With transition-state theory on rev-vdW-DF2//r2SCAN+rVV10, we obtain for the reaction GeH4(g) + NH2* → NH(GeH3)* + H2(g) (exchange with a surface group; the two bonds swap partners) at a surface In atom on otherwise clean (10-10)-oriented InN surface (a neighbouring N bears H, 1.61 nm² cell) (remark: not checked against measurements; the surface rearranged as it relaxed) a log10 of the reaction rate per free site in s⁻¹ from the gas at 1 Torr and 400 °C of 0.6, a log10 of the reaction rate per free site in s⁻¹ from the gas at 1 Torr and 550 °C of 1.0, a log10 of the reaction rate per free site in s⁻¹ from the gas at 1 Torr and 700 °C of 1.4, a log10(k/s⁻¹) from an intermediate at 400 °C of 5.9, a log10(k/s⁻¹) from an intermediate at 550 °C of 7.2 and a log10(k/s⁻¹) from an intermediate at 700 °C of 8.1.

With transition-state theory on RPBE//r2SCAN+rVV10, we obtain for the etch step (*O)SiF2(CH3) + HF(g) → *OH + SiF3(CH3)(g) (HF breaking the last Si-O back bond) on α-cristobalite SiO2(101) slab terminated by 4.9 single Si–OH groups per nm² of surface (1.63 nm² cell) (remark: r2SCAN+rVV10 missed its lab check on barriers) a log10 of the reaction rate per free site in s⁻¹ from the gas phase at 1 Torr and 25 °C of -14.8, a log10 of the reaction rate per free site in s⁻¹ from the gas phase at 1 Torr and 250 °C of -7.6, a log10 of the reaction rate per free site in s⁻¹ from the gas phase at 1 Torr and 600 °C of -3.7, a common logarithm of the rate coefficient in s⁻¹ for crossing the barrier from the adsorbed state at 25 °C of -8.9 and a common logarithm of the rate coefficient in s⁻¹ for crossing the barrier from the adsorbed state at 250 °C of 0.0.